Computed values

InP, Ni_In defect by HSE06 hybrid DFT -> distance from the Ni atom to its nearest neighbour, P (charge 0) 2.35 Å, displacement of the Ni atom from the lattice site (charge 0) 0.09 Å, distance from the Ni atom to its nearest neighbour, P (charge -1) 2.36 Å, displacement of the Ni atom from the lattice site (charge -1) 0.08 Å
zinc-blende AlP [F-43m], interstitial Ni by HSE06 hybrid DFT -> distance from the Ni atom to its nearest neighbour, P (charge +1) 2.34 Å